Simulation summary

ωB97M(2) with measured sublimation enthalpies and rev-vdW-DF2's formation energy of the solid predicts that the reaction WBr5(g) + 9/4 Si2H6(g) → WSi2(s) + 5/2 SiBr2(g) + 27/4 H2(g) (remark: the same calculation in ωB97M-V missed its lab check) has a reaction enthalpy at 298 K of -1.24 eV. transition-state theory on HSE06-D3(BJ)//r2SCAN+rVV10 predicts that the reaction PH3(g) → PH2* + H* (dissociative adsorption; PH2 goes to the Si atom and H to the C atom) at the two atoms of one dimer (bare Si and bare C) on 2×1 reconstruction of the clean Si(001) surface (surface supercell of 2.36 nm²) (remark: r2SCAN+rVV10 missed its lab check on barriers) has a log10 of the rate of crossing the barrier in s⁻¹ (from the gas at 1 Torr, per free site, 600 °C) of 4.6, a log10 of the rate of crossing the barrier in s⁻¹ (from the gas at 1 Torr, per free site, 800 °C) of 4.3 and a log10 of the rate of crossing the barrier in s⁻¹ (from the gas at 1 Torr, per free site, 1000 °C) of 4.1. RPBE//rev-vdW-DF2 predicts that SiH₂Cl₂(ads) on CoSi₂(110) with Co/Si termination (remark: the same calculation in rev-vdW-DF2 missed its lab check; some starts fell apart, so it may be short-lived) has an adsorption energy (negative if bound) of 0.17 eV and a formation energy (against HCl(g), SiH4(g) and H2(g)) of -1.25 eV. r2SCAN+rVV10//rev-vdW-DF2 gives SiHCH₃* → CH₃* + SiH* on Si-terminated C54-TiSi₂(111) (remark: the same calculation in rev-vdW-DF2 missed its lab check) an activation barrier from the adsorbed reactant of 1.50 eV.